Calculated properties

- Ge–Si scission in SiGe by F⁻(aq) with NH4⁺(aq) (cluster model: GeH(OH)2-SiH3), 3 more waters included explicitly, 1 mol dm⁻³ etchant with its components already associated, proceeds associatively: PBE0-D3(BJ)/SMD//B3LYP-D4 (remark: this method missed its lab check; ωB97M-V's barriers for Ge and SiGe are far above those from measured etch rates) Gibbs free energy barrier at 25 °C (largest rise from the reactants or any preceding minimum) 135.1 kJ mol⁻¹, log10 of the per-bond transition state theory rate in s⁻¹ at 25 °C with 1 M preformed etchant complex -10.9
- reaction of W(CH3)6 with CH3OH to form W(CH3O)(CH3)5 and CH4 in the gas phase: r2SCAN-D4//ωB97X-D3(BJ) (remark: the same calculation in ωB97M-V missed its lab check on transition metals' reaction enthalpies) 298 K reaction enthalpy -165.2 kJ mol⁻¹
- α-cristobalite SiO2(101) slab bearing 4.9 single silanols (≡Si-OH) per square nanometer of surface, band of the Hf-O stretch of O bonded to Hf and Si (mixed with the Si-O stretch of O bonded to Hf and Si; one mode per cell) at the reacting site after the step Hf-O-H* + SiMe3(NMe2) → Hf-O-SiMe3* + HNMe2 (earlier: HfCl4 binds at O-H and loses Cl as HCl, then H2O replaces the grafted group's Cl with OH, releasing HCl (three times)), simulation cell of 1.6 nm²: rev-vdW-DF2 (remark: not checked against measurements; another conformer than in r2SCAN+rVV10; the product may have lower forms) per-cell infrared absorption intensity for light polarized normal to the surface 29 km/mol
- bare Ir(111), band of the Si-H stretch of SiH bonded to three Ir (one mode per cell) at the reacting site after the step SiH3* → SiH2* + H* (earlier: SiH4 dissociates at its bond to H), 1.0 nm² cell: PBEsol (remark: not checked against measurements; one H had left the Si atom beforehand, which the equation doesn't show; the product may have lower forms) per-cell infrared absorption intensity for light polarized normal to the surface 22 km/mol
- ferroelectric orthorhombic HfO2, complex formed by carbon on the oxygen site and nitrogen on the oxygen site, ground-state configuration in each charge state: DD-r2SCAN (remark: not checked against measurements) Ω_rel at q = 0 3.0 Å³
- amorphous multicomponent oxide with In, Ga and Zn cations in a mole ratio of 2:2:1, O atom (bonded to 2 In, 1 Ga and 1 Zn; 2.64 Å from the defect) at interstitial H (charge +1; as a hydroxyl; nearest metals In at 2.7 Å, Zn at 2.9 Å, In at 3.0 Å, Zn at 3.0 Å and In at 3.0 Å): HSE06 on r2SCAN geometries (remark: such values missed their lab check; a learned potential made the glass; includes a lasting rearrangement of the glass; the sign means little, as η is near 1) ¹⁷O quadrupolar coupling constant C_Q 2.13 MHz
- 4H-SiC, technetium on the silicon site, 4H polytype, charge -1, on the Si site with 4 C at 1.89 to 1.90 Å, atom: Si with 4 C at 1.83 to 1.90 Å, 3.1 Å from the defect: HSE06 ΔSCF on r2SCAN geometries (remark: such values missed their lab check; the frozen core may make Si's shifts 10 to 20% too large) Si 2p binding energy shift with respect to the corresponding site in the pristine bulk -0.59 eV, Si 2p core-level shift with respect to the site-averaged pristine bulk value -0.61 eV
- zb-BeO:Mg with Mg on 25% of cation sites, no applied stress, one SQS realization with cell contents Be36Mg12O48: r²SCAN (remark: not checked against measurements) energy referenced to the wurtzite polymorph 52.0 meV per formula unit
- substitutional Bi on the Ru site in amorphous Ru80P20, unweighted average over sites: PBEsol on r2SCAN geometries (remark: not checked against measurements; a learned potential made the glass) E_sub (vs. bulk Bi and bulk Ru) 1.45 eV
- amorphous In-Ga-Zn oxide (In:Ga:Zn = 3:1:1), Zn atom (bonded to 4 O; 3.46 Å from the defect) at an O vacancy (charge 0; the missing O was bonded to 2 In and 1 Ga; nearest metals In at 1.6 Å, Ga at 1.7 Å, In at 2.2 Å, In at 3.1 Å and Zn at 3.5 Å): LAK on r2SCAN geometries (remark: such values missed their lab check; a learned potential made the glass) C_Q (e²qQ/h) of ⁶⁷Zn 23.2 MHz
- Al-V compound Al3V in I4/mmm, anti-site disordering, D0₂₂ structure, antisite disorder with LRO S = 0.75 (1 ordered, 0 random), initial magnetic moments parallel: PBEsol typical spacing from one vanadium atom to the closest other vanadium atom 2.81 Å, typical shortest V–Al distance for each V atom 2.64 Å, typical spacing from one aluminum atom to the closest other aluminum atom 2.66 Å
- clean Al(111), ordered monolayer of the phosphonic acid C8H19O3P (R-PO(OH)2 → RPO3H* + ½ H2, R = octyl), areal density 4.84 nm⁻², 1-molecule supercell: rev-vdW-DF2 (remark: this kind of calculation missed its lab check) film thickness from the topmost atom of the uncoated substrate to the topmost atom of the monolayer, ignoring hydrogen 11.5 Å
- hydrogenated silicon-rich silicon nitride (SRN, a-SiN:H, H atomic fraction 13%) represented by Si52N56H16, reaction Si-Si + HCl → Si-Cl + H-Si of one molecule with one Si-Si bond, at one 2.41 Å bond picked as typical, with the attacked Si bonded to 1 H, 2 N and 1 Si, and the leaving Si to 3 N and 1 Si at angles of 107°, 110° and 111° to the bond, with the molecule beside it, before it reacts: r2SCAN+rVV10 (remark: the glass is a bond-switching model) Si···Si separation between the attacked centre and the departing atom 2.44 Å, Si–Cl distance (attacked atom to the molecule's Cl) 2.70 Å, Cl–H distance (Cl from the molecule, H the transferred atom) 1.35 Å, distance d(Si–H) between the leaving and transferred atoms 3.69 Å
- Al4Sb3As in P-43m, bismuth on the antimony site, alloy with an ordered atomic arrangement: HSE06 only thermodynamically stable charge state 0.00 e
- amorphous indium zinc oxide with an atomic In:Zn ratio of 1:3, Zn atom (bonded to 3 O; to 4 O without the defect; 2.29 Å from the defect) at an O vacancy holding two H (charge 0; as two H on metals; the missing O was bonded to 4 Zn; nearest metals Zn at 1.7 Å, Zn at 2.0 Å, Zn at 2.5 Å, Zn at 3.1 Å and Zn at 3.4 Å): r²SCAN (remark: not checked against measurements; a learned potential made the glass; includes a lasting rearrangement of the glass; with the core hole its sign may differ) initial-state contribution to the Zn 1s binding energy shift from the average over Zn atoms in the defect-free film 0.50 eV, initial-state contribution to the Zn 1s binding energy shift, referenced to the same atom with no defect present 0.68 eV
- Zr(NMe2)4 adsorbed on clean Ti(0001), molecularly adsorbed at 0.84 per nm²: r2SCAN+rVV10 (remark: may include a change of the slab's magnetic state; the slab's magnetism is unchecked; the slab's magnetism is probably much exaggerated; at best metastable, as a reacted form is lower in r2SCAN+rVV10) distortion energy of the surface on adsorption 1.46 eV, E_def(adsorbate) 2.53 eV, interaction energy (E_int) of the distorted fragments, adsorbate and surface -7.37 eV, non-local van der Waals contribution to the adsorption energy -1.04 eV